Computed values

fluorine incorporated in place of oxygen in an amorphous Ga-Zn-O network (Ga-to-Zn ratio of 2 to 1), charge +1, as a fluoride ion, with F bonded to Ga at 1.87 Å, Zn at 1.98 Å
functional: DFT (r2SCAN)
remark: a learned potential made the glass
wavenumber of the highest harmonic normal mode of the defect in a frozen host: 500 cm⁻¹
net charge on that F (Bader partitioning): -0.78 e

O-site F dopant in a-InGaZnO$_4$ (270 K/ps quench), charge +1, as a fluoride ion, with F bonded to Zn at 2.04 Å, In at 2.33 Å, In at 2.35 Å
functional: DFT (r2SCAN)
remark: a learned potential made the glass
wavenumber of the highest harmonic normal mode of the defect in a frozen host: 321 cm⁻¹
net charge on that F (Bader partitioning): -0.80 e

interstitial Cl in amorphous In-Ga-O with an In/Ga atomic ratio of 1/5, charge -1, as a chloride ion, with Cl bonded to In at 2.52 Å, Ga at 2.66 Å
functional: DFT (r2SCAN)
remark: a learned potential made the glass
wavenumber of the highest harmonic normal mode of the defect in a frozen host: 269 cm⁻¹
net charge on that Cl (Bader partitioning): -0.68 e

interstitial O in amorphous In-Zn-O with an In/Zn atomic ratio of 2/1, charge -2, as an oxide ion, with O bonded to Zn at 1.90 Å, Zn at 1.98 Å, In at 2.10 Å
functional: DFT (r2SCAN)
remark: a learned potential made the glass
wavenumber of the highest harmonic normal mode of the defect in a frozen host: 573 cm⁻¹
net charge on that O (Bader partitioning): -1.28 e